First-principles data

Crystal; Symmetry; Case; Functional; Result; observed
monoclinic Ba₂Hf₃O₈ (barium hafnium oxide); C2/m, No. 12; -; r²SCAN; "lattice constant a 12.54 Å; lattice constant b 6.536 Å; lattice constant c 5.502 Å; density 7.364 g/cm³; mean distance to the nearest neighbour 2.140 Å; β of the conventional cell 110.3 °"; -
tetragonal ZrNbSi₂Bi₂; P4mm, No. 99; -; r²SCAN; "lattice constant a 3.769 Å; lattice constant c 8.682 Å; density 8.865 g/cm³; mean distance to the nearest neighbour 2.793 Å; mean distance from Nb to its 9 nearest neighbours 2.880 Å"; -
roquesite (CuInS₂); -; Se substituting for In, 1 in 8; r²SCAN; "lattice constant a 5.534 Å; lattice constant c 11.13 Å; mean distance from the doped site to its 4 nearest neighbours 2.676 Å; change in volume per atom 0.476 %"; -
Pt8Cu; I4/mmm; Ni substituting for Pt (next to 2 Cu and 10 Pt), 4.17% Ni; GGA-PBEsol; "lattice constant a 8.202 Å; lattice constant c 3.885 Å; mean distance from the doped site to its 12 nearest neighbours 2.699 Å; change in volume per atom -0.994 %"; -
CsCl-type CoSi; Pm3̄m, No. 221; Al substituting for Co, 1 in 16; r²SCAN; "lattice constant a 2.778 Å; mean distance from the doped site to its 8 nearest neighbours 2.497 Å; change in volume per atom 1.620 %"; -
CaPt4Ga6; P-6m2; Ni substituting for Pt (10-fold site), 1 in 12; r²SCAN; "lattice constant a 7.350 Å; lattice constant c 3.949 Å; mean distance from the doped site to its 10 nearest neighbours 2.709 Å; change in volume per atom -1.035 %"; -
fluorite-type AuAl₂; -; -; r²SCAN; lattice constant a 6.006 Å; a = 5.99 Å (C1 (fluorite or antifluorite type))
rhombohedral In₅NAs₃Sb; R3m, No. 160; Si substituting for Sb, 1 in 4; r²SCAN; "lattice constant a 4.200 Å; lattice constant c 52.15 Å; mean distance from the doped site to its 4 nearest neighbours 2.553 Å; change in volume per atom -1.573 %"; -
AlB2-type HfB₂; P6/mmm, No. 191; Mo substituting for Hf, 1 in 8; r²SCAN; "lattice constant a 3.122 Å; lattice constant c 3.455 Å; mean distance from the doped site to its 12 nearest neighbours 2.484 Å; change in volume per atom -1.611 %"; -
monoclinic Fe-Co-Pt-Ni compound Fe₂Co₃Pt₂Ni; C2, No. 5; B substituting for Ni, 1 in 4; GGA-PBEsol; "lattice constant a 5.180 Å; lattice constant b 5.182 Å; lattice constant c 7.503 Å; mean distance from the doped site to its 12 nearest neighbours 2.537 Å; change in volume per atom -0.998 %"; -
monoclinic Ge₃As₂P; C2/m, No. 12; -; r2SCAN+D3(BJ); "lattice constant a 15.78 Å; lattice constant b 3.728 Å; lattice constant c 9.504 Å"; -
rhombohedral Ga₇N₄P₃; R3m, No. 160; Si substituting for P (site 2 of 3), 16.7% Si; r²SCAN; "lattice constant a 3.446 Å; lattice constant c 60.70 Å; mean distance from the doped site to its 4 nearest neighbours 2.361 Å; change in volume per atom -0.111 %"; -